Simulation summary

With AM05, we obtain for monoclinic Pb4ZnCuO6 (C2/m) (remark: doubtful: the run may have ended in a false, metastable or unconverged electronic or spin state) a magnetization M of 0.00 μB/atom. With HSEsol+SOC, we obtain for SrGeF6 (R-3) a second-order elastic constant C33 of 26.04 GPa, a second-order elastic constant C44 of 15.47 GPa, a Poisson's ratio (Hill) of -0.108, a longitudinal wave velocity of the polycrystalline aggregate of 2.431 km s⁻¹, a shear sound speed (polycrystalline) of 1.801 km s⁻¹ and a θD^el of 223.2 K. Calculations on hexagonal NiSnO2 (P6_3/mmc) with PBEsol (remark: not the ground state; doubtful) yield a G_Hill of 46.22 GPa, a polycrystalline Young's modulus (Hill) of 125.9 GPa, a second-order elastic constant C11 of 212.7 GPa, a second-order elastic constant C12 of 136.5 GPa, a second-order elastic constant C13 of 88.38 GPa and a second-order elastic constant C33 of 321.9 GPa. With EAM (force field), we obtain for Heusler ZrPd2Al (+3% biaxial strain in the (001) plane, other dimensions held) (remark: without LO-TO splitting) a highest optical phonon frequency at Γ of 197 cm^-1. Calculations on Pd3In (Pm-3m) (-1.5% biaxial strain in the (111) plane) with LDA yield a calculated energy gap of 0.00 eV. Experiment gives unstrained PdSb2 (pyrite, Pa-3) a density of 8.625 g/cm³ (298 K). Calculations on orthorhombic PdSb2 (Pnnm) (-1.2% uniaxial strain along [010]) with r2SCAN yield a cell parameter a of 5.402 Å, a b-axis lattice constant of 6.502 Å, a cell length c of 4.068 Å, a density ρ of 8.135 g/cc, a nearest-neighbor distance averaged over all atoms of 2.649 Å and a shortest Sb nearest-neighbour distance of 2.649 Å. With r2SCAN, we obtain for tetragonal MgCdZn2Te4 (P-42m) a one-third of the trace of the high-frequency dielectric tensor of 6.946 and an isotropically averaged refractive index n(λ → ∞) of 2.635. With LDA, we obtain for hexagonal BaNiO3 (P6_3mc) (remark: doubtful) an E_form of -2.13 eV atom⁻¹. With r2SCAN, we obtain for rhombohedral B2NP (R3m) (+0.75% biaxial strain in the (0001) plane) a (0001) out-of-plane strain of -0.170 %. Calculations on tetragonal Cd2YSnN (P4/mmm) with PET-OMat-S (machine-learned potential) (remark: without LO-TO splitting) yield a highest optical phonon frequency at Γ of 326 cm^-1. With PET-MAD-S 1.6 (machine-learned potential), we obtain for triclinic Ca2BrCl7 (P1) a G_Hill of 8.30 GPa, a polycrystalline Young's modulus (Hill) of 21.44 GPa, a highest zone-center phonon frequency of the computed cell of 397.5 cm^-1, an energy of mixing ΔE_mix (reference states: CaCl4 and CaBr4, both in space group P-1) of 15.75 meV per atom, a Poisson's ratio (Hill) of 0.292 and a longitudinal wave velocity of the polycrystalline aggregate of 3.359 km s⁻¹. Calculations on cubic Pd2AuSn (Fm-3m) with SevenNet-0 (machine-learned potential) yield a V/N of 17.5 Å3/atom.